Simulation summary

Within r²SCAN, a Ta_{Hf}-In_{Hf} pair in monoclinic HfO2 (space group P21/c, monoclinic) is found to have a pair binding energy for In_{Hf}⁻ + Ta_{Hf}⁺ -> (In_{Hf}–Ta_{Hf})⁰ (energy cost of separating the pair) of 0.30 eV, a pair binding energy for In_{Hf}⁻ + Ta_{Hf}⁰ -> (In_{Hf}–Ta_{Hf})⁻ (energy cost of separating the pair) of 0.10 eV and a pair binding energy for In_{Hf}⁻ + Ta_{Hf}⁻ -> (In_{Hf}–Ta_{Hf})²⁻ (energy cost of separating the pair) of -0.10 eV.